DFT results

Formula; Symmetry; Functional; Result
Au2AgSb; P4/mmm; HSE06; minimum optical phonon frequency ω_min at the Γ point (imaginary modes negative) 46.42 cm⁻¹
CdClI; P21/m; rev-vdW-DF2; V/N 31.7 Å³/atom
NbMo3S7Se; Cm; r2SCAN+SOC; density of states within about 0.4 eV of the Fermi energy 0.277 states/eV per atom
Sn2CdO3; Pmn21; HSE06+D3(BJ); calculated minimum direct band gap 1.568 eV